Within r2SCAN-D4/SMD//B3LYP-D4 with 12 explicit outer waters, the aqueous equilibrium [CoCl4(H2O)2]⁻ ⇌ [CoCl4(OH)]²⁻ + H2O + H⁺ (remark: the same calculation in ωB97M-V/SMD missed its lab check; the method's mean absolute error on like measurements is 2.6 log units; a closed shell was kept, though an open one is lower) is found to have a pK_a at 25 °C of 6.5.

Within r2SCAN + harmonic transition-state theory, H interstitial migration in zirconium(III) nitride (Fm-3m, no. 225) (H2 pressure of 1 bar, dilute-solution approximation, neglecting tunneling and compound formation) (remark: not checked against measurements) is found to have a base-10 logarithm of the permeability in atoms per meter per second at 100 °C of -18.2, a base-10 logarithm of the permeability in atoms per meter per second at 400 °C of -1.3 and a base-10 logarithm of the permeability in atoms per meter per second at 800 °C of 6.5.

An O atom (bonded to 3 In and 1 Ga; to 2 In and 1 Ga without the defect; 3.05 Å from the defect) at an O vacancy holding one H (charge -1; as H on metal; the missing O was bonded to 4 In; nearest metals In at 1.8 Å, In at 2.0 Å, In at 2.6 Å, In at 2.8 Å and In at 3.4 Å) in a-InGaZnO (In:Ga:Zn = 4:1:1) was studied in HSE06 on r2SCAN geometries (remark: such values missed their lab check; a learned potential made the glass; it may ionize in a larger cell; metals trap two of the electrons, and in HSE06 such forms are almost never as stable as charge +1), where its ¹⁷O quadrupolar coupling constant C_Q equals 3.26 MHz.

CaCuBi (P6_3/mmc, no. 194) (structure optimized with r2SCAN) was studied in r2SCAN with spin–orbit coupling (remark: without dispersion, so weakly bound layers or chains may lie too far apart; its Fermi surface is small, so slight doping could change this greatly; it has a gap, or nearly one, in some functional, so may be no metal), where its mean Fermi velocity v_F equals 4.58 ×10⁵ m/s.

Within PBEsol, a monolayer of SnSe isostructural with SnS (armchair strain: +4%, zigzag axis: fixed, ions relaxed, initial structure: polar) (remark: not checked against measurements) is found to have a lattice parameter (armchair) of 4.406 Å, a zigzag lattice constant of 4.237 Å, a distance between the top and bottom atomic planes of 2.70 Å, a polar displacement of the metal atoms along the armchair direction of 0.242 Å, a 2D polarisation P_∥ parallel to the layer of 217 pC/m and a cation effective charge over the full polar displacement of 5.2 e.

Within harmonic transition-state theory on rev-vdW-DF2, SiF3CH3(ads) → CH3(ads) + SiF3(ads) on NbSi2(10-12) with Si termination (remark: this method missed its lab check on barriers; the surface itself rearranges; a much lower path may exist; DFT didn't follow the whole path) is found to have a decadic logarithm of the forward rate coefficient in s⁻¹ at 200 °C of -0.8, a decadic logarithm of the forward rate coefficient in s⁻¹ at 300 °C of 1.2, a decadic logarithm of the forward rate coefficient in s⁻¹ at 400 °C of 2.7, a log10 k_b (s⁻¹ per site, unit coverages) at 300 °C of -0.9 and a log10 of the reactive sticking probability at 300 °C of -11.8.

Within RPBE, [1-100](22-41) STGB of hcp Os (remark: the same calculation in r2SCAN missed its lab check) is found to have a GB energy of 2.196 J/m^2.

Within r2SCAN with HSE06 band edges, interstitial Mo (Mo_i) in wurtzite gallium mononitride (atoms exchanged with reservoirs of the pure elements) (remark: a lower state may be missing; not checked against measurements) is found to have a defect formation enthalpy with the Fermi energy at midgap of 7.31 eV and a stable charge state q at midgap E_F of 2 e.

The reaction Mo(CO)5* + H2 → Mo(CO)4(H2)* + CO on amorphous TiO2 substrate (OH coverage 4.1 nm⁻²) on which Mo(CO)6 has reacted to give surface-bound Mo(CO)5 and free CO (in-plane cell area 1.46 nm², pressure of the gas 10 Pa) was studied in transition-state theory on optB88-vdW//r2SCAN+rVV10 (remark: not checked against measurements; one patch of a glass that a learned potential made; the ligand could probably leave far faster unaided), where its log10 of the net rate per site in s⁻¹ at 150 °C, ignoring competing reactions equals -6.9, its log10 of the net rate per site in s⁻¹ at 250 °C, ignoring competing reactions equals -4.3, its log10 of the net rate per site in s⁻¹ at 350 °C, ignoring competing reactions equals -2.6 and its log10 of the net rate per site in s⁻¹ at 450 °C, ignoring competing reactions equals -1.4.

gaseous Ni(OH)(Me-amd) (name: (N,N'-dimethylacetamidinato)(hydroxo)nickel) was studied in ωB97M-V without VV10//ωB97X-D3(BJ), where its electric dipole moment equals 4.22 D.

Zr-doped SrTiO3 perovskite (1 Zr replacing Ti per 4 f.u.) ((001) film biaxially strained by -1%, space group P1, axes a_pc ≤ b_pc, single-domain state at 0 K, mechanically clamped) was studied in PBEsol (remark: the same calculation in r2SCAN+rVV10 missed its lab check; a very soft mode makes the permittivity uncertain normal to the film; for one orientation of the dopants; the cell is polar, so this may be a frozen ferroelectric's response; its symmetry isn't settled; omits the quantum motion that keeps real SrTiO3 non-polar), where its average total (electronic + ionic) dielectric constant equals 161, its total (electronic + ionic) out-of-plane dielectric constant equals 50.1, its ε_a(0) equals 211, its static dielectric tensor component ε_bb equals 221 and its static relative permittivity along the c axis equals 50.0.

Within LAK on r2SCAN+rVV10 geometries, 2H-MoSe2 (P63/mmc) with 12.5% of the Mo atoms replaced by V (2.0×10²¹ cm⁻³) (bulk layered compound, periodic impurities in the neutral charge state, lattice vectors from r2SCAN+rVV10 before doping, SOC off) (remark: the same calculation in HSE06 missed its lab check) is found to have a calculated bandgap shift of the undoped host with the same number of holes and a uniform compensating background of 0.002 eV.

Within LDA, vacancy-compensated Gd-doped Pca2₁ Hf0.5Zr0.5O2, Gd on 6.25% of cation sites and vacancies on 1.56% of O sites (Hf15Zr15Gd2O63 SQS supercell, one configuration, matched to the polar phase's (111) plane at +3% biaxial strain, own lowest-energy orientation) (remark: not checked against measurements) is found to have a smallest pseudocubic lattice constant of 5.082 Å, a b_pc (a_pc ≤ b_pc ≤ c_pc) of 5.091 Å and a pseudocubic long-axis length of 5.266 Å.

A Ga atom (bonded to 4 O; 3.66 Å from the defect) at an O vacancy holding two H (charge 0; as two H on metals; the missing O was bonded to 3 Ga; nearest metals Ga at 1.7 Å, Ga at 1.9 Å, Ga at 2.1 Å, Ga at 2.9 Å and Ga at 3.2 Å) in amorphous Ga2O3 (a-Ga2O3) was studied in HSE06 on r2SCAN geometries (remark: such values missed their lab check; a learned potential made the glass), where its ⁷¹Ga QCC (C_Q) equals 2.4 MHz.

The reaction OH* + APTES → C9H22NO3Si* + H2O (APTES = (3-aminopropyl)triethoxysilane) on amorphous Al2O3 surface bearing 7.2 OH groups per nm² (in-plane cell area 1.11 nm², pressure of the gas 10 Pa) was studied in transition-state theory on optB88-vdW//r2SCAN+rVV10 (remark: r2SCAN+rVV10 missed its lab check on sticking probabilities; a lower path may exist; crowded by its periodic images; one patch of a glass that a learned potential made; the slab has a lower form; with estimated vibrations), where its log10 of the forward rate constant from the adsorbed state (s⁻¹) at 250 °C equals -2.7.

HCl on NH2/H-terminated AlN(10-10), one NH2 per top Al and one H per top N (undissociated, 1.08 molecules/nm²) was studied in r2SCAN+rVV10 (remark: at best metastable, as a reacted form is lower in r2SCAN+rVV10), where its adsorbate net charge from Bader analysis equals -0.01 e and its adsorption-induced change in vacuum level, ΔE_vac equals -0.23 eV.

the gas-phase reaction Al(CH3CH(CH3)O)(CH3)2 + SiH(NH2)3 → AlH(CH3)2 + Si(NH2)3(OCH(CH3)2) (second reactant: a molecular model of a hydride on nitride; surface modeled: silicon nitride) was studied in transition-state theory with Eckart tunneling on PW6B95-D3(BJ)//ωB97X-D3(BJ) (remark: not checked against measurements; overstated, as the saddle lies below the reactants), where its common logarithm of the high-pressure limiting rate coefficient in cm³ molecule⁻¹ s⁻¹ at 100 °C equals -15.7, its common logarithm of the high-pressure limiting rate coefficient in cm³ molecule⁻¹ s⁻¹ at 200 °C equals -16.0, its common logarithm of the high-pressure limiting rate coefficient in cm³ molecule⁻¹ s⁻¹ at 300 °C equals -16.1 and its common logarithm of the high-pressure limiting rate coefficient in cm³ molecule⁻¹ s⁻¹ at 400 °C equals -16.2.

An Al self-interstitial (Al_i) in copper dialuminide (I4/mcm, no. 140) was studied in PBEsol (remark: the same calculation in r2SCAN missed its lab check on diffusion in compounds; its lowest form is Al on Cu's site plus Cu interstitial), where its migration barrier in the basal plane equals 0.82 eV, its basal-plane diffusion activation energy Q, E_f + E_m, stoichiometric composition at 300 °C equals 2.37 eV, its migration energy in the basal plane, referenced to the lowest-energy metastable state on the migration path equals 0.17 eV, its migration energy along the c axis equals 1.07 eV, its E_a of diffusion along [001], formation energy included, stoichiometric material at 300 °C equals 2.62 eV and its E_m (∥ c) from the lowest metastable minimum on the path equals 0.42 eV.

an unsupported 8-cation-layer Hf0.5Zr0.5O2 (110) slab cleaved from the monoclinic P21/c phase (alternate-plane Hf/Zr ordering, ε_biaxial = -3%, bare surfaces) was studied in HSE06 on r2SCAN+rVV10 geometries (remark: this method missed its lab check; the k-mesh can miss a band edge), where its ionisation energy I from bulk E_v at the face with higher E_vac equals 7.06 eV and its bulk-referenced IP of the surface with the lower vacuum energy equals 7.02 eV.

Within PBEsol on HSE06 geometries, a C dangling bond (backed by three Si) (charge 0; spin moment 1 μB; 0.8 Å into the 4H-SiC from the interface; nearest its centre are C at 0.0 Å, Si at 1.8 Å and Si at 1.8 Å) in a stack of nitrided SiO2 on 4H-SiC(11-20) (remark: atoms' shifts narrowly missed their lab check; one small model of the interface) is found to have a defect-induced C 1s core-level binding-energy shift without final-state effects, for an individual atom 3.0 Å from the defect centre of 0.01 eV, a defect-induced N 1s core-level binding-energy shift without final-state effects, for an individual atom 3.1 Å from the defect centre of -0.01 eV, a defect-induced C 1s core-level binding-energy shift without final-state effects, for an individual atom 3.1 Å from the defect centre of 0.02 eV, a defect-induced Si 2p core-level binding-energy shift without final-state effects, for an individual atom 3.3 Å from the defect centre of -0.01 eV, a defect-induced O 1s core-level binding-energy shift without final-state effects, for an individual atom 3.4 Å from the defect centre of -0.06 eV and a defect-induced ΔE_B(Si 2p) (initial state, averaged over 2 atoms 3.4 Å from the defect center) of 0.01 eV.

Within r²SCAN, a Zn atom (bonded to 5 O; 3.86 Å from the defect) at an O vacancy (charge +2; the missing O was bonded to 2 In and 2 Zn; nearest metals In at 2.2 Å, Zn at 2.2 Å, Zn at 2.2 Å, In at 2.3 Å and Zn at 3.6 Å) in a-InGaZnO (In:Ga:Zn = 5:1:6) (remark: not checked against measurements; a learned potential made the glass; includes a lasting rearrangement of the glass; without the cell's charged background, about 0.2 eV higher per unit of positive charge; with the core hole its sign may differ) is found to have an initial-state zinc 1s core-electron binding energy minus its mean value in the film without defects of 0.17 eV and an initial-state Zn 1s core-level binding energy shift relative to the same atom in the defect-free structure of 0.18 eV.

Within r2SCAN on r2SCAN+rVV10 geometries, one NH3 molecule in phosphorus-doped oxide (PSG) with 1 P per 8 Si (Si32P4O74 cell) (energetically preferred site in one glass model, centered 2.41 Å from the nearest atom of the unperturbed network, closest approach H–O at 1.80 Å) (remark: not checked against measurements; the glass is a bond-switching model) is found to have a gas insertion energy E_ins (w.r.t. the free gas, negative for binding) of -0.45 eV.

CF4* → CF3* + F* on Rh(111) was studied in rev-vdW-DF2, where its TS C···F distance (bond cleavage) equals 2.33 Å, its ν_imag of the transition state (magnitude, slab frozen) equals 123 cm^-1, its Bader charge on the adsorbate in the transition state (net) equals -0.51 e and its zero-point vibrational energy correction to the forward reaction barrier equals -0.10 eV.

Within RPBE//rev-vdW-DF2, the reaction PtSi(s) + Pt(CH3)3Cp(g) → Pt2Si(s) + 9/2 C(s) + 7/2 CH4(g) (remark: this method missed its lab check, putting depositions too far uphill) is found to have an E_elec(products) − E_elec(reactants) of -5.15 eV, a ΔG at 200 °C with each gas at 1 bar of -6.45 eV, a ΔG at 300 °C with each gas at 1 bar of -6.69 eV and a ΔG at 400 °C with each gas at 1 bar of -6.92 eV.

Within HSE06 on r2SCAN geometries, a Ga atom (bonded to 4 O; 3.94 Å from the defect) at interstitial H (charge +1; as a hydroxyl; nearest metals Ga at 2.5 Å, Ga at 2.5 Å, Zn at 2.6 Å, Zn at 2.9 Å and Ga at 3.1 Å) in a-Ga-Zn-O (cation ratio Ga:Zn = 5:1) (remark: such values missed their lab check; a learned potential made the glass) is found to have a ⁷¹Ga QCC (C_Q) of 10.7 MHz.

Within r2SCAN + a Boltzmann size-effect model, B2 ruthenium monoaluminide (J ∥ [10-1] on (111), single crystal, Fuchs-Sondheimer-type diffuse surfaces with p = 0) (remark: not checked against measurements; its bulk resistivity comes from a calculation that missed its lab check) is found to have a thin-film resistivity at 295 K and 5 nm thickness of 13.2 μΩ cm, a thin-film resistivity at 295 K and 10 nm thickness of 9.98 μΩ cm and a thin-film resistivity at 295 K and 20 nm thickness of 8.25 μΩ cm.

Within ωB97M-V without VV10//ωB97X-D3(BJ), gaseous tBuOH (name: tert-butanol) is found to have an electric dipole moment of 1.61 D and a static isotropic electronic polarizability α_iso of 8.63 Å3.

Within PBEsol, the band of the torsion of OH bonded to Si (the higher in wavenumber of 2 such; one mode per cell) at the reacting site after the step O-Hf(C5H5)(NMe2)2* → O-HfH(C5H5)(NMe2)* + MeN=CH2 (earlier: HfCp(NMe2)3 binds at O-H and loses NMe2 as HNMe2) on α-cristobalite SiO2(101) surface with 4.9 single silanol groups per nm² (cell area 1.6 nm²) (remark: not checked against measurements; the product may have lower forms; less sure, as it couples to atoms that were held; rough, from few k-points) is found to have a sum of the two in-plane components of the infrared intensity per cell of 3.0 km/mol.

the complex formation equilibrium [In(H2O)6]³⁺ + C4H5NO4²⁻ ⇄ [In(C4H5NO4)(H2O)3]⁺ + 3 H2O in aqueous medium (ligand, in any protonation state: L-aspartate) was studied in ωB97M-V/SMD//B3LYP-D4 with 12 explicit outer waters plus a DLPNO-CCSD(T) correction found without them (remark: the same calculation in ωB97M-V/SMD missed its lab check; the method's mean absolute error on like measurements is 2.3 log units), where its log K for binding at 25 °C equals 15.5.

Within ωB97M-V//ωB97X-D3(BJ), the gas-phase dissociative ionization e⁻ + Sn(OMe)2 → Sn(OMe) + OCH3⁺ (rearranged) + 2 e⁻ (remark: not checked against measurements) is found to have an E_th (thermochemical, 0 K) of 10.65 eV.

gaseous SnMe3(OH)⁻ (doublet, anion of: hydroxotrimethyltin) was studied in ωB97X-D3(BJ) (remark: the ion is at best metastable), where its Sn Hirshfeld charge equals 0.23 e, its lowest Hirshfeld charge on a single methyl ligand equals -0.30 e, its Hirshfeld charge per methyl ligand (most positive value) equals -0.26 e, its Hirshfeld charge on the hydroxyl group equals -0.41 e, its integrated spin density on the Sn atom (Hirshfeld partitioning) equals 0.54 and its minimum stockholder (Hirshfeld) spin population summed over the atoms of one methyl ligand equals 0.02.

Within HSE06, F incorporated on the As sublattice (FAs) in zinc-blende gallium monoarsenide (F-43m, no. 216) (charge +1, spin 1/2, about Cs symmetry, nucleus: As with 4 Ga at 2.44 to 2.46 Å, 2.45 Å from the atom with the most spin, mean of 2 alike) (remark: this charge is never the stable one) is found to have a quadrupole coupling constant e²qQ/h of ⁷⁵As of 16.0 MHz, an EFG asymmetry parameter η of 0.72, an atomic spin population (Voronoi partitioning) of 0.058 electrons, a spin-up minus spin-down s occupation in the atom's PAW sphere of 0.004 electrons, a l = 1 component of the spin population in the atom's PAW sphere of 0.023 electrons and a d-orbital spin population in the atom's PAW sphere of 0.002 electrons.